With BLYP, we obtain for monoclinic Zn2ZrTiSn2O10 in Cm, no. 8 (remark: doubtful) a m_e* of 0.97 m_e.
Calculations on cubic Na2LiRhH6 in Fm-3m, no. 225 with mBEEF yield a m_e* of 0.71 m_e.
With HISS, we obtain for orthorhombic ScSeCl in Pmmn, no. 59 a m_e* of 1.88 m_e.
With LDA, we obtain for triclinic Hg2Zn3CdS2Se4 in P1, no. 1 (remark: doubtful: the gap is so narrow that the bands may be inverted) a m_e* of 0.04 m_e.
Calculations on rhombohedral CaGa2AsPO7 in R3, no. 146 with HSE06 yield a m_e* of 1.98 m_e.
With MS-PBEl, we obtain for rhombohedral CsAcTe2 in R-3m, no. 166 a m_e* of 0.52 m_e.
Calculations on orthorhombic Cd2Zn3S2Se3 in Imm2, no. 44 with r2SCAN+SOC yield a m_e* of 0.13 m_e.
With r²SCAN, we obtain for monoclinic Sr2Sb2O2Te3 in C2/m, no. 12 a m_e* of 0.31 m_e.
Calculations on K2PdTe2 in Cmc21 with r2SCAN+SOC yield a m_e* of 0.53 m_e.
Calculations on monoclinic Cd3HgGe2Te8 in C2, no. 5 with r2SCAN+rVV10 yield a m_e* of 0.16 m_e.
With HSE06, we obtain for monoclinic Mg4ZnCdO6 in Pm, no. 6 a m_e* of 0.29 m_e.
Calculations on rhombohedral La4Cs4Se3STe4 in R3m, no. 160 with r²SCAN yield a m_e* of 0.59 m_e.
Calculations on HfGeSi2O8 in Cmm2 with GGA-PBEsol yield a m_e* of 0.43 m_e.
Calculations on monoclinic Ga2Al2PSbAs2 in Pm, no. 6 with WC yield a m_e* of 0.15 m_e.
Calculations on an isolated sheet of monoclinic Zr3S2Se4 in C2/m, no. 12 (3 layers thick) with HSE06+D3(BJ) (remark: doubtful) yield a m_e* of 0.46 m_e.
With vdW-DF-C09, we obtain for Sn2InSbTe5 in Cmc21 (remark: doubtful) a m_e* of 0.20 m_e.